Relaxed structures from a DFT study of Bi on Si's site next to a vacancy of Si in Si (Fd-3m)

They can include metastable forms and reference structures, such as a clean host or a free molecule. Learned potentials proposed many of the starting structures, and made any amorphous part.

A periodic cell (BiSi254, net moment 1 μB), relaxed in HSE06:
255
Lattice="-10.8781 10.8781 10.8781 10.8781 -10.8781 10.8781 10.8781 10.8781 -10.8781" pbc="T T T"
Si 10.876 8.158 -8.16
Si 9.518 6.799 -6.799
Si 12.235 9.518 -6.801
Si 9.508 12.241 -6.807
Si 10.863 10.878 -5.453
Si 5.437 5.447 -5.428
Si 10.879 5.441 -5.438
Si 8.153 8.158 -5.443
Si 9.521 4.082 -4.075
Si 14.958 4.081 -4.078
Si 6.798 6.804 -4.073
Si 12.239 6.802 -4.078
Si 4.078 9.519 -4.08
Si 9.509 9.52 -4.087
Si 6.795 12.241 -4.082
Si 5.44 2.72 -2.716
Si 10.882 2.724 -2.715
Si 16.318 2.722 -2.719
Si 2.72 5.436 -2.721
Si 8.16 5.442 -2.716
Si 13.6 5.447 -2.715
Si 5.437 8.162 -2.717
Si 10.869 8.16 -2.728
Si 8.154 10.88 -2.723
Si 5.437 13.6 -2.721
Si 2.717 16.316 -2.718
Si 4.081 1.358 -1.359
Si 9.521 1.363 -1.357
Si 14.96 1.363 -1.357
Si 1.367 4.071 -1.361
Si 6.8 4.081 -1.357
Si 12.241 4.087 -1.355
Si 4.079 6.798 -1.36
Si 9.52 6.803 -1.357
Si 1.361 9.517 -1.361
Si 6.797 9.521 -1.359
Si 12.227 9.527 -1.371
Si 4.078 12.238 -1.361
Si 9.513 12.241 -1.363
Si 1.357 14.956 -1.359
Si 1.358 20.396 -1.359
Si -0.002 0 0
Si 5.439 0 0.001
Si 10.88 0.002 0.002
Si 16.316 0.001 0.001
Si 2.723 2.715 0.001
Si 8.16 2.722 0.002
Si 13.599 2.723 0.002
Si 0.012 5.427 0
Si 5.439 5.44 0.001
Si 10.882 5.448 0.003
Si 2.72 8.158 -0.001
Si 8.156 8.16 0.001
Si 13.573 8.172 -0.02
Si 0.002 10.876 0.002
Si 5.437 10.878 -0.001
Si 10.871 10.879 -0.006
Si 2.719 13.597 0
Si 8.155 13.599 -0.002
Si -0.004 16.313 0.002
Si 2.717 19.036 0
Si 4.078 -1.361 1.36
Si 9.519 -1.359 1.36
Si 14.956 -1.36 1.36
Si 20.394 -1.36 1.359
Si 1.358 1.36 1.359
Si 6.799 1.36 1.361
Si 12.238 1.363 1.361
Si 17.674 1.363 1.357
Si 4.079 4.079 1.36
Si 9.52 4.083 1.361
Si 14.958 4.086 1.359
Si 1.361 6.798 1.36
Si 6.798 6.799 1.361
Si 12.248 6.817 1.361
Si -1.36 9.519 1.36
Si 4.079 9.517 1.36
Si 9.517 9.519 1.359
Si 1.361 12.237 1.361
Si 6.798 12.236 1.357
Si 4.078 14.957 1.359
Si 1.357 17.675 1.36
Si 5.439 -2.72 2.719
Si 10.879 -2.72 2.719
Si 16.315 -2.721 2.719
Si 2.718 0 2.719
Si 8.16 0.001 2.72
Si 13.597 0.002 2.719
Si 19.03 0 2.714
Si -0.002 2.721 2.719
Si 5.439 2.719 2.72
Si 10.879 2.723 2.721
Si 16.315 2.723 2.718
Si 2.72 5.44 2.719
Si 8.157 5.438 2.721
Si 13.6 5.449 2.716
Si 0.001 8.16 2.72
Si 5.438 8.158 2.721
Si 10.873 8.158 2.72
Si -2.693 10.884 2.745
Si 2.72 10.878 2.721
Si 8.156 10.876 2.719
Si 0.003 13.598 2.722
Si 5.438 13.593 2.715
Si -2.721 16.316 2.721
Si 2.72 16.318 2.719
Si 4.079 -4.08 4.078
Si 14.957 -4.081 4.079
Si 6.8 -1.361 4.078
Si 12.238 -1.359 4.079
Si 17.673 -1.359 4.076
Si 4.078 1.359 4.078
Si 9.519 1.361 4.08
Si 14.956 1.363 4.078
Si 1.358 4.082 4.077
Si 6.797 4.078 4.081
Si 12.24 4.086 4.077
Si -1.362 6.802 4.078
Si 4.079 6.797 4.082
Si 9.516 6.798 4.081
Si -4.068 9.527 4.09
Si 1.361 9.518 4.082
Si 6.798 9.518 4.081
Si 12.235 9.509 4.082
Si -1.339 12.241 4.099
Si 4.08 12.238 4.081
Si 9.521 12.232 4.077
Si 6.8 14.949 4.072
Si -4.079 14.97 4.096
Si 1.362 14.96 4.08
Si 2.719 -2.718 5.438
Si 8.16 -2.722 5.436
Si 13.598 -2.72 5.437
Si 5.437 -0.003 5.436
Si 10.879 -0.001 5.438
Si 16.315 0.002 5.437
Si -2.725 2.724 5.435
Si 2.717 2.72 5.436
Si 8.157 2.718 5.441
Si 13.596 2.723 5.438
Si -0.002 5.441 5.438
Si 5.437 5.435 5.442
Si 10.877 5.44 5.44
Si -2.712 8.16 5.448
Si 2.72 8.158 5.44
Si 8.156 8.156 5.442
Si -5.433 10.879 5.446
Si 5.439 10.878 5.441
Si 10.875 10.875 5.442
Si -2.716 13.6 5.444
Si 2.72 13.599 5.441
Si 5.438 16.305 5.427
Si 0.013 10.878 5.454
Si 6.801 -4.097 6.779
Si 12.24 -4.082 6.796
Si 4.078 -1.36 6.798
Si 9.519 -1.362 6.798
Si 1.339 1.363 6.778
Si 6.796 1.355 6.798
Si 12.237 1.361 6.798
Si -1.365 4.082 6.796
Si 4.077 4.072 6.804
Si 9.517 4.078 6.8
Si 14.956 4.083 6.797
Si -4.082 6.803 6.797
Si 1.359 6.799 6.799
Si 6.797 6.795 6.801
Si 12.236 6.798 6.801
Si -6.798 9.519 6.8
Si -1.353 9.52 6.808
Si 4.08 9.518 6.801
Si 9.514 9.516 6.803
Si -4.076 12.241 6.804
Si 1.368 12.241 6.809
Si 6.799 12.238 6.8
Si -6.798 14.954 6.798
Si 5.445 -2.74 8.135
Si 2.693 0.006 8.132
Si 8.161 -5.442 8.156
Si 10.881 -2.722 8.157
Si 8.159 0.002 8.157
Si 13.597 0.001 8.157
Si -0.005 2.722 8.155
Si 5.439 2.709 8.164
Si 10.876 2.718 8.16
Si -2.723 5.442 8.157
Si 2.718 5.438 8.16
Si 8.156 5.434 8.161
Si -5.44 8.16 8.16
Si 0.004 8.158 8.164
Si 5.438 8.157 8.16
Si 10.875 8.156 8.161
Si -8.158 10.876 8.16
Si -2.717 10.88 8.163
Si 2.725 10.879 8.165
Si 8.156 10.878 8.161
Si 9.517 -9.518 9.518
Si 6.798 -6.794 9.519
Si 4.082 -4.061 9.527
Si 9.537 -4.097 9.516
Si 6.842 -1.423 9.474
Si 4.016 1.384 9.484
Si 9.519 1.355 9.521
Si -4.082 4.081 9.517
Si 1.343 4.092 9.517
Si 6.794 4.073 9.523
Si -6.801 6.799 9.519
Si -1.367 6.804 9.519
Si 4.078 6.797 9.519
Si 9.515 6.795 9.52
Si -4.08 9.521 9.52
Si 1.362 9.519 9.522
Si 6.796 9.518 9.52
Si 8.157 -8.156 10.877
Si 5.438 -5.43 10.879
Si 8.182 -2.74 10.872
Si 2.699 2.733 10.873
Si 8.152 2.709 10.878
Si -5.441 5.44 10.878
Si -0.011 5.447 10.879
Si 5.437 5.436 10.88
Si -2.722 8.162 10.88
Si 2.72 8.157 10.88
Si 8.157 8.157 10.879
Bi 5.075 -0.392 11.242
Si 9.517 -6.797 12.237
Si 6.79 -4.061 12.235
Si 1.369 1.343 12.229
Si -1.359 4.076 12.236
Si 4.079 4.073 12.238
Si 9.513 4.072 12.24
Si -4.079 6.798 12.237
Si 1.359 6.797 12.238
Si 6.797 6.797 12.239
Si 6.833 1.384 12.3
Si 8.154 -5.431 13.595
Si 5.458 -2.706 13.622
Si 2.701 -0.009 13.616
Si 0.004 2.71 13.595
Si 5.444 2.733 13.618
Si -2.719 5.436 13.597
Si 2.721 5.435 13.596
Si 4.077 -4.061 14.948
Si 4.088 1.343 14.948
Si 6.794 -6.791 14.954
Si 1.363 4.071 14.953
Si -1.357 6.796 14.955
Si 5.435 -5.43 16.313
Si 2.719 -2.72 16.322
Si -2.718 2.716 16.315
Si 2.722 2.71 16.313
Si 0.003 5.434 16.314
Si 1.362 1.354 17.674
Si -1.358 4.075 17.675
Si 0.002 2.716 19.035

A periodic cell (BiSi254, net moment 1 μB), relaxed in HSE06:
255
Lattice="-10.8781 10.8781 10.8781 10.8781 -10.8781 10.8781 10.8781 10.8781 -10.8781" pbc="T T T"
Si 12.23 9.522 -6.808
Si 9.496 12.252 -6.812
Si 10.856 10.884 -5.465
Si 5.436 5.442 -5.427
Si 8.15 8.157 -5.446
Si 5.44 10.881 -5.435
Si 9.522 4.084 -4.074
Si 6.798 6.803 -4.074
Si 12.237 6.799 -4.096
Si 4.078 9.518 -4.079
Si 9.511 9.521 -4.094
Si 6.803 12.244 -4.078
Si 4.075 14.964 -4.075
Si 5.439 2.732 -2.695
Si 10.883 2.723 -2.715
Si 16.318 2.732 -2.717
Si 8.162 5.445 -2.715
Si 13.596 5.438 -2.742
Si 5.439 8.162 -2.716
Si 10.876 8.157 -2.742
Si 8.17 10.88 -2.717
Si 5.44 13.6 -2.718
Si 2.719 16.303 -2.693
Si 14.959 1.366 -1.361
Si 1.354 4.079 -1.355
Si 12.245 4.088 -1.363
Si 4.077 6.797 -1.363
Si 9.526 6.806 -1.363
Si 6.804 9.521 -1.361
Si 4.078 12.237 -1.361
Si 4.077 1.364 -1.346
Si 9.53 1.364 -1.346
Si 6.802 4.092 -1.347
Si 1.356 14.945 -1.345
Si 4.082 17.672 -1.345
Si 1.354 20.4 -1.345
Si 5.44 0.002 0.008
Si 10.888 0.001 0.007
Si 16.316 0.003 -0.004
Si 21.745 0.008 0.006
Si 2.713 2.725 0.007
Si 8.162 2.724 0.004
Si 13.601 2.729 0
Si 5.439 5.449 0.007
Si 10.886 5.448 -0.002
Si 13.583 8.145 -0.045
Si 2.714 8.157 -0.004
Si 8.167 8.163 0
Si 5.442 10.877 -0.004
Si 2.717 13.586 0.009
Si -0.002 16.316 0.005
Si 5.446 16.307 0.006
Si 4.079 -1.359 1.364
Si 20.386 -1.357 1.361
Si 1.332 1.385 1.364
Si 6.801 1.363 1.362
Si 12.247 1.365 1.362
Si 17.667 1.37 1.356
Si 4.075 4.088 1.361
Si 9.524 4.086 1.358
Si 14.95 4.098 1.363
Si 1.348 6.806 1.358
Si 6.803 6.809 1.362
Si 12.252 6.813 1.358
Si 4.078 9.519 1.353
Si 9.536 9.512 1.363
Si 1.353 12.228 1.365
Si 6.808 12.228 1.356
Si 4.081 14.948 1.361
Si 1.358 17.676 1.362
Si 16.307 -2.723 2.721
Si 2.705 0.011 2.713
Si 8.164 -0.001 2.715
Si 13.608 0.003 2.717
Si 19.022 0.006 2.713
Si 5.438 2.725 2.715
Si 10.883 2.725 2.717
Si 16.31 2.733 2.718
Si -0.045 2.762 2.713
Si 2.711 5.449 2.716
Si 8.163 5.445 2.717
Si 13.592 5.452 2.73
Si -0.017 8.166 2.717
Si 5.441 8.169 2.717
Si 10.89 8.154 2.73
Si -2.723 10.885 2.745
Si 2.716 10.869 2.721
Si 8.171 10.872 2.718
Si -0.007 13.591 2.721
Si 5.444 13.583 2.713
Si 2.718 16.311 2.716
Si -0.007 19.036 2.716
Si 6.804 -1.365 4.069
Si 12.249 -1.362 4.07
Si 17.668 -1.358 4.076
Si 4.073 1.366 4.069
Si 9.525 1.361 4.071
Si 14.961 1.365 4.081
Si 1.343 4.094 4.071
Si 6.799 4.086 4.071
Si 12.236 4.084 4.084
Si -1.391 6.817 4.073
Si 4.076 6.811 4.07
Si 9.522 6.798 4.084
Si 14.915 6.826 4.114
Si 1.352 9.514 4.083
Si 6.804 9.523 4.081
Si 12.264 9.477 4.114
Si -1.356 12.237 4.099
Si 4.08 12.23 4.076
Si 6.813 14.936 4.066
Si -4.081 14.962 4.099
Si 1.357 14.952 4.075
Si -1.366 17.675 4.075
Si 4.082 17.67 4.07
Si 2.719 -2.719 5.423
Si 8.167 -2.729 5.423
Si 13.594 -2.724 5.443
Si 5.437 -0.001 5.419
Si 10.892 0 5.423
Si -2.731 2.737 5.431
Si 2.709 2.728 5.423
Si 8.163 2.725 5.424
Si 13.598 2.723 5.441
Si -0.021 5.449 5.431
Si 10.876 5.437 5.45
Si 5.438 5.454 5.423
Si -2.751 8.17 5.431
Si 2.715 8.156 5.443
Si 8.162 8.16 5.441
Si 5.441 10.88 5.443
Si 2.718 13.59 5.432
Si -0.003 16.315 5.431
Si 5.445 16.296 5.413
Si 13.566 8.128 5.516
Si -5.415 10.903 5.509
Si 0.002 10.876 5.451
Si -2.718 13.6 5.454
Si 6.803 -4.102 6.764
Si 12.231 -4.088 6.8
Si 4.08 -1.359 6.778
Si 9.534 -1.364 6.772
Si 1.336 1.365 6.764
Si 6.802 1.363 6.768
Si 12.239 1.36 6.796
Si -1.365 4.082 6.799
Si 4.074 4.096 6.772
Si 9.514 4.076 6.8
Si -4.087 6.805 6.806
Si 1.351 6.793 6.8
Si 6.798 6.801 6.796
Si -6.801 9.517 6.823
Si -1.375 9.521 6.797
Si 4.078 9.518 6.799
Si 9.524 9.515 6.803
Si 1.363 12.238 6.804
Si 6.805 12.243 6.801
Si -4.06 12.258 6.848
Si -6.797 14.943 6.797
Si 4.081 14.951 6.784
Si 12.213 6.775 6.854
Si 5.446 -2.742 8.11
Si 2.697 0.008 8.11
Si 8.184 0.016 8.111
Si 5.454 2.745 8.111
Si 10.878 -8.161 8.16
Si 8.155 -5.439 8.155
Si 13.594 -5.447 8.156
Si 10.864 -2.724 8.162
Si 13.595 -0.002 8.158
Si 0 2.716 8.155
Si 10.879 2.718 8.158
Si -2.722 5.44 8.16
Si 2.715 5.426 8.162
Si 8.156 5.441 8.158
Si -5.44 8.158 8.177
Si -0.009 8.156 8.156
Si 5.437 8.156 8.158
Si 10.863 8.159 8.185
Si -8.16 10.878 8.177
Si -2.708 10.879 8.183
Si 2.722 10.879 8.162
Si 8.16 10.88 8.16
Si 6.872 -1.409 9.404
Si 4.029 1.433 9.404
Si 9.511 -9.509 9.523
Si 6.787 -6.773 9.53
Si 4.076 -4.073 9.49
Si 9.502 -4.083 9.532
Si 1.365 -1.362 9.49
Si 12.231 -1.362 9.516
Si -1.334 1.349 9.53
Si 9.52 1.356 9.512
Si -4.071 4.073 9.523
Si 1.355 4.063 9.532
Si 6.795 4.082 9.512
Si -1.361 6.793 9.523
Si 4.076 6.793 9.516
Si 9.505 6.796 9.533
Si -4.076 9.517 9.533
Si 1.357 9.517 9.515
Si 6.797 9.518 9.517
Si 8.145 -8.141 10.878
Si 5.417 -5.398 10.887
Si 10.867 -5.436 10.88
Si 8.127 -2.715 10.884
Si 0.04 -0.021 10.887
Si 10.87 -0.005 10.879
Si -2.703 2.707 10.878
Si 2.723 2.689 10.884
Si 8.161 2.723 10.864
Si 0.002 5.429 10.88
Si 5.433 5.432 10.879
Si -8.16 8.158 10.885
Si -2.715 8.153 10.885
Si 2.717 8.154 10.874
Si 8.146 8.157 10.887
Bi 5.139 -0.3 11.083
Si 9.451 -6.733 12.241
Si 9.496 -1.353 12.239
Si -1.295 4.012 12.241
Si 4.086 4.058 12.239
Si 9.515 4.077 12.238
Si -4.055 6.772 12.242
Si 1.366 6.788 12.236
Si 6.788 6.793 12.243
Si -1.352 9.515 12.239
Si 4.079 9.517 12.231
Si 6.606 -3.895 12.266
Si 1.544 1.168 12.266
Si 6.842 1.404 12.28
Si 8.049 -5.331 13.583
Si 0.107 2.611 13.583
Si 5.445 2.717 13.623
Si -2.678 5.395 13.591
Si 2.726 5.423 13.595
Si 8.151 5.433 13.599
Si -5.428 8.145 13.591
Si 0.009 8.151 13.594
Si 5.128 -2.455 13.656
Si 2.983 -0.31 13.656
Si -1.346 6.783 14.949
Si 6.78 -6.77 14.952
Si 6.745 -1.325 14.969
Si -1.332 1.342 14.952
Si 4.113 1.307 14.969
Si 1.377 4.049 14.951
Si 4.074 6.792 14.961
Si 5.428 -5.422 16.322
Si 0.017 -0.01 16.322
Si -2.702 2.708 16.309
Si 2.731 2.689 16.309
Si 0.009 5.419 16.31
Si 1.365 1.353 17.684
Si -1.358 4.075 17.677

A periodic cell (BiSi254, charge -1), relaxed in r2SCAN:
255
Lattice="-10.8885 10.8885 10.8885 10.8885 -10.8885 10.8885 10.8885 10.8885 -10.8885" pbc="T T T"
Si 12.246 9.527 -6.808
Si 9.514 12.254 -6.815
Si 10.871 10.89 -5.462
Si 5.442 5.449 -5.432
Si 10.889 5.445 -5.443
Si 8.161 8.166 -5.447
Si 5.443 10.891 -5.444
Si 4.08 4.082 -4.079
Si 9.528 4.084 -4.08
Si 6.805 6.809 -4.076
Si 12.251 6.808 -4.083
Si 4.082 9.528 -4.083
Si 9.522 9.529 -4.09
Si 6.805 12.252 -4.082
Si 4.084 14.972 -4.08
Si 5.446 2.724 -2.718
Si 10.892 2.727 -2.717
Si 16.335 2.726 -2.721
Si 2.722 5.444 -2.719
Si 8.171 5.448 -2.717
Si 13.617 5.446 -2.726
Si 5.444 8.17 -2.718
Si 10.888 8.173 -2.727
Si 8.169 10.891 -2.721
Si 5.442 13.609 -2.719
Si 2.719 16.33 -2.719
Si 4.084 1.359 -1.36
Si 9.53 1.363 -1.358
Si 14.972 1.365 -1.36
Si 1.365 4.077 -1.36
Si 6.807 4.086 -1.358
Si 12.255 4.092 -1.358
Si 4.082 6.808 -1.358
Si 9.536 6.811 -1.358
Si 6.808 9.528 -1.36
Si 4.082 12.247 -1.359
Si 1.359 20.416 -1.36
Si 5.445 0.001 0.001
Si 10.891 0.002 0.002
Si 16.33 0.001 0
Si 21.774 0 0
Si 2.725 2.719 0.001
Si 8.171 2.727 0.002
Si 13.614 2.729 0.003
Si 0.006 5.434 0
Si 5.445 5.447 0.002
Si 10.904 5.461 0.008
Si 2.719 8.168 0.001
Si 8.172 8.17 0.003
Si 5.445 10.887 0
Si 2.718 13.607 0.001
Si 5.444 16.331 0
Si 2.719 19.052 0.001
Si 4.082 -1.362 1.361
Si 9.529 -1.361 1.361
Si 14.972 -1.362 1.361
Si 20.412 -1.362 1.36
Si 1.357 1.364 1.361
Si 6.807 1.363 1.361
Si 12.252 1.365 1.362
Si 17.687 1.366 1.359
Si 4.083 4.085 1.361
Si 9.535 4.091 1.36
Si 14.972 4.097 1.361
Si 1.356 6.807 1.361
Si 6.809 6.808 1.362
Si 12.278 6.835 1.361
Si 4.082 9.528 1.361
Si 9.54 9.528 1.361
Si 1.356 12.246 1.362
Si 6.81 12.244 1.359
Si 4.082 14.968 1.36
Si 1.356 17.689 1.36
Si 2.719 0.001 2.721
Si 8.168 0.001 2.722
Si 13.614 0.002 2.721
Si 19.045 0.001 2.716
Si -0.008 2.728 2.719
Si 5.445 2.724 2.722
Si 10.892 2.728 2.724
Si 16.33 2.73 2.722
Si 2.719 5.448 2.72
Si 8.171 5.448 2.724
Si 13.621 5.462 2.729
Si -0.01 8.168 2.721
Si 5.445 8.17 2.721
Si 10.905 8.178 2.73
Si 2.719 10.886 2.723
Si 8.174 10.886 2.722
Si -0.007 13.605 2.725
Si 5.445 13.602 2.716
Si 2.72 16.33 2.721
Si -0.003 19.053 2.721
Si -2.722 10.881 2.75
Si 6.806 -1.362 4.081
Si 12.254 -1.361 4.079
Si 17.689 -1.361 4.081
Si 4.082 1.362 4.081
Si 9.53 1.364 4.082
Si 14.971 1.366 4.084
Si 1.356 4.088 4.08
Si 6.807 4.086 4.082
Si 12.255 4.093 4.08
Si -1.375 6.81 4.083
Si 4.082 6.81 4.079
Si 9.536 6.811 4.081
Si 1.356 9.526 4.084
Si 6.809 9.528 4.084
Si -1.355 12.243 4.098
Si 4.083 12.246 4.081
Si -4.09 14.977 4.097
Si 1.358 14.969 4.082
Si 6.809 14.959 4.073
Si -1.364 17.691 4.082
Si 4.082 17.691 4.08
Si 2.723 -2.721 5.442
Si 8.17 -2.726 5.438
Si 13.61 -2.724 5.444
Si 5.442 -0.002 5.441
Si 10.894 -0.002 5.438
Si -2.729 2.729 5.44
Si 2.717 2.726 5.438
Si 8.165 2.721 5.445
Si 13.609 2.727 5.446
Si -0.008 5.448 5.441
Si 5.442 5.449 5.439
Si 10.89 5.446 5.447
Si 16.322 5.452 5.444
Si -2.731 8.175 5.445
Si 2.72 8.166 5.445
Si 8.17 8.165 5.446
Si 13.607 8.164 5.445
Si -5.441 10.892 5.444
Si 5.446 10.888 5.445
Si 10.895 10.878 5.444
Si -2.723 13.61 5.45
Si 2.721 13.607 5.442
Si 5.446 16.316 5.427
Si 0.005 10.887 5.457
Si 6.807 -4.103 6.78
Si 12.248 -4.086 6.806
Si 4.083 -1.361 6.806
Si 9.532 -1.361 6.797
Si 1.341 1.363 6.78
Si 6.803 1.359 6.803
Si 12.247 1.362 6.804
Si -1.365 4.085 6.805
Si 4.083 4.087 6.798
Si 9.526 4.083 6.805
Si -4.087 6.807 6.804
Si 1.358 6.804 6.806
Si 6.806 6.803 6.805
Si 12.25 6.807 6.809
Si -1.362 9.525 6.811
Si 4.083 9.526 6.806
Si 9.527 9.529 6.809
Si -4.085 12.248 6.81
Si 1.365 12.25 6.812
Si 6.807 12.25 6.807
Si 4.084 14.968 6.799
Si 5.459 -2.743 8.137
Si 2.7 0.015 8.137
Si 8.167 -5.445 8.164
Si 10.884 -2.725 8.167
Si 8.169 -0.006 8.156
Si 13.608 0 8.167
Si -0.002 2.723 8.164
Si 5.438 2.724 8.157
Si 10.882 2.718 8.169
Si -2.727 5.446 8.166
Si 2.718 5.44 8.168
Si 8.162 5.438 8.17
Si -5.447 8.168 8.167
Si 0 8.167 8.17
Si 5.444 8.164 8.167
Si 10.885 8.164 8.17
Si -8.165 10.886 8.167
Si -2.72 10.891 8.17
Si 2.726 10.889 8.171
Si 8.164 10.887 8.17
Si 9.525 -9.526 9.529
Si 6.802 -6.796 9.533
Si 4.092 -4.076 9.522
Si 9.535 -4.096 9.534
Si 1.365 -1.352 9.52
Si 6.849 -1.416 9.475
Si 12.245 -1.362 9.527
Si -1.353 1.358 9.532
Si 4.027 1.404 9.476
Si 9.52 1.354 9.529
Si -4.082 4.081 9.529
Si 1.348 4.09 9.535
Si 6.797 4.075 9.529
Si 12.246 4.08 9.529
Si -6.806 6.804 9.528
Si -1.368 6.809 9.529
Si 4.082 6.801 9.527
Si 9.523 6.802 9.529
Si -4.085 9.529 9.528
Si 1.363 9.527 9.531
Si 6.802 9.527 9.529
Si 8.164 -8.161 10.888
Si 5.449 -5.425 10.897
Si 2.727 -2.714 10.857
Si 8.165 -2.744 10.887
Si 0.018 0.006 10.897
Si 10.881 -0.005 10.892
Si -2.718 2.72 10.888
Si 2.699 2.72 10.888
Si 8.145 2.701 10.892
Si -0.011 5.45 10.889
Si 5.438 5.437 10.892
Si 10.88 5.437 10.891
Si -2.726 8.169 10.89
Si 2.723 8.163 10.89
Si 8.162 8.163 10.89
Bi 5.032 -0.414 11.243
Si 9.511 -1.363 12.249
Si 4.081 4.067 12.249
Si 9.514 4.07 12.248
Si -4.081 6.801 12.25
Si 1.363 6.8 12.25
Si 9.515 -6.794 12.253
Si 6.752 -4.026 12.281
Si 1.417 1.307 12.282
Si 6.817 1.372 12.31
Si -1.35 4.071 12.253
Si 6.801 6.8 12.25
Si 8.141 -5.42 13.6
Si 5.338 -2.624 13.578
Si 2.819 -0.11 13.576
Si 0.024 2.697 13.6
Si 5.436 2.721 13.639
Si -2.716 5.436 13.607
Si 2.724 5.435 13.61
Si 8.16 5.438 13.613
Si -5.444 8.164 13.609
Si 0.004 8.164 13.608
Si 5.441 8.163 13.611
Si 6.799 -6.792 14.971
Si 4.101 -4.055 14.964
Si 6.777 -1.38 14.964
Si 1.387 -1.343 14.965
Si 4.063 1.331 14.962
Si -1.349 1.355 14.971
Si 1.365 4.069 14.971
Si -1.357 6.8 14.968
Si 4.081 6.801 14.973
Si -2.716 2.716 16.329
Si 2.731 2.712 16.333
Si 0.004 5.437 16.329
Si 4.083 -1.361 17.691
Si 1.362 1.358 17.693
Si -1.36 4.08 17.693
Si 0.002 2.718 19.054
